Calculated properties

| formula | space group | case | method | remark | result |
|---|---|---|---|---|---|
| Pt3Rh | P-6m2 | - | r2SCAN | - | enthalpy of formation 0.0 eV per atom |
| La2PtGa | P4/mmm | - | PBEsol | without LO-TO splitting | highest phonon wavenumber at q = 0 (without LO–TO splitting) 119 cm⁻¹ |
| Al2ScPd2 | C2/m | on the lattice of Mg2ScPd2 | r2SCAN | - | near-Fermi-level density of states (DOS, window half-width ≈ 0.2 eV) 0.296 states/eV per atom |
| HfMoN2 | Pmma | - | r2SCAN+SOC | - | V/N 11 Å³/atom |
| KVTe3 | C2221 | - | PBEsol | - | bulk elastic modulus 24 GPa |
| TaC2 | P6/mmm | - | r2SCAN | - | V/N 9 Å³/atom |
| InN | F-43m | +1.6% biaxial strain in the (001) plane | vdW-DF2 | - | lowest zone-center optical phonon frequency (negative if imaginary) 392.6 cm⁻¹ |
| CoNi3Ga4Ge4 | I-42m | -2.4% uniaxial strain along [110] | PBEsol | - | V/N 14 Å³/atom |
| Mg2Zn4Se3Te3 | P3m1 | - | OFR2 | - | direction-averaged hole mass m_h (harmonic mean) 0.373 m_e |
| V5Ni | P2/m | +0.5% biaxial strain in the (001) plane | BEEF-vdW | - | V/N 13 Å³/atom |
| BeCuGaSe3 | Cm | - | r2SCAN+D4 | doubtful: it includes the strain energy of another functional's geometry | enthalpy of formation -0.7 eV per atom |
| LiMgBN2 | I-4m2 | - | PBEsol | - | V/N 13 Å³/atom |
| TiPtS3Se | P3m1 | +0.8% biaxial strain in the (0001) plane | rVV10 | - | lowest zone-center optical phonon frequency (negative if imaginary) 34.72 cm⁻¹ |
| V3Cu | Cmmm | - | r2SCAN | without LO-TO splitting | highest phonon wavenumber at q = 0 (without LO–TO splitting) 279 cm⁻¹ |
| YSi2Ge2 | P-3m1 | - | PBEsol | - | near-Fermi-level density of states (DOS, window half-width ≈ 0.2 eV) 0.552 states/eV per atom; orientationally averaged unscreened plasma frequency 6.321 eV; in-plane Drude plasma frequency 6.902 eV; Drude plasma energy ħω_p along the c axis 4.957 eV; ρ_0λ averaged over transport directions 10.14 10⁻¹⁶ Ω m²; resistivity–mean free path product in the basal plane 8.683 10⁻¹⁶ Ω m² |
| ScAl2Si | Cmcm | - | PBEsol | without LO-TO splitting | highest phonon wavenumber at q = 0 (without LO–TO splitting) 364 cm⁻¹ |
| TiCuAu | I4mm | - | PBEsol | - | enthalpy of formation -0.3 eV per atom |
| InGa5Se5S | Cm | - | rVV10 | - | enthalpy of formation -0.6 eV per atom |
| Zr2CrMn2Fe | C2/m | - | LDA | doubtful | net spin moment 0.5 Bohr magnetons per atom |
| CuAl2-type Ta2Ni | I4/mcm | -1.5% biaxial strain in the (001) plane | r2SCAN | without LO-TO splitting | highest phonon wavenumber at q = 0 (without LO–TO splitting) 337 cm⁻¹ |
| MnP | Cmcm | - | r2SCAN | - | lowest zone-center optical phonon frequency (negative if imaginary) -128.1 cm⁻¹ |
| Cd2HgZnSe3S | Pmm2 | - | r2SCAN | - | lowest zone-center optical phonon frequency (negative if imaginary) 22.91 cm⁻¹ |
| LaZrGe | P4/nmm | - | r2SCAN+SOC | - | V/N 26 Å³/atom |
| Mg2LaPt2 | I4/mmm | - | PET-OMat-S (machine-learned potential) | - | Voigt–Reuss–Hill shear modulus 20.78 GPa; Hill-averaged Young's modulus 57.55 GPa; second-order elastic constant C11 103.8 GPa; second-order elastic constant C12 70.03 GPa; second-order elastic constant C13 66.89 GPa; second-order elastic constant C33 141.2 GPa |
| RbZnGaBr6 | P312 | - | PET-OMAD-S (machine-learned potential) | - | enthalpy of formation -1.1 eV per atom |
| Zn3CdTe4 | Amm2 | - | r2SCAN | - | calculated density 5.348 g/cm³; average nearest-neighbor distance ⟨d_NN⟩ 2.663 Å; cell length a 4.412 Å; lattice constant b 10.61 Å; lattice parameter c 10.86 Å; average bond length from Zn to its 4 closest atoms 2.670 Å |
| CdSe | Fm-3m | +1.2% biaxial strain in the (110) plane | vdW-DF-cx | - | near-Fermi-level density of states (DOS, window half-width ≈ 0.2 eV) 0.290 states/eV per atom; mean carrier speed at the Fermi energy 3.785 10⁵ m/s; E(ε) − E(0) 2.174 meV/atom; avg. in-plane stress (+ = tension) 1.284 GPa |
| La2Co2GeSi | P4mm | - | r2SCAN | - | enthalpy of formation -0.6 eV per atom |
| Ti2Ag | I4/mmm | - | HISS | - | near-Fermi-level density of states (DOS, window half-width ≈ 0.2 eV) 0.348 states/eV per atom; mean carrier speed at the Fermi energy 5.760 10⁵ m/s |
| AgCu | R-3m | - | PBEsol | - | ρ_0λ averaged over transport directions 7.644 10⁻¹⁶ Ω m²; resistivity–mean free path product in the basal plane 7.527 10⁻¹⁶ Ω m²; ρλ figure of merit for c-axis transport 7.888 10⁻¹⁶ Ω m²; polycrystalline Poisson's ratio ν (Hill average) 0.357; speed of sound (longitudinal, polycrystalline) 4.419 km s⁻¹; S-wave velocity of the polycrystalline material 2.081 km s⁻¹ |
| GaAlBN3 | Imm2 | - | HSEsol | - | theoretical VBM–CBM gap 4.1 eV |
| Nb2RuMo4 | R3m | - | PBEsol | - | V/N 16 Å³/atom |